Computed values

Crystal  Space group  Case  Theory  Remark  Result
ZrNb2MoN4  P3m1, trigonal  neutral nitrogen self-interstitial, 32-atom cell, from the pure elements  DFT (LDA)  doubtful: it includes the strain energy of another functional's geometry  formation energy 2.24 eV
TiHf2NbO8  Cmmm, orthorhombic  -  MS-PBEl  -  largest atomic spin magnetic moment 0.824 μ_B
Sc2Hf3N4(10-10) surface  P-3m1, trigonal  11.0 Å film  DFT-PBEsol  -  theoretical energy band gap 0.00 eV
Ta3Mo2  P4/mmm, tetragonal  neutral molybdenum vacancy (site 2 of 2), 40-atom cell  r2SCAN+D3(BJ)  -  density of states within about 0.4 eV of the Fermi energy 0.859 states/eV per atom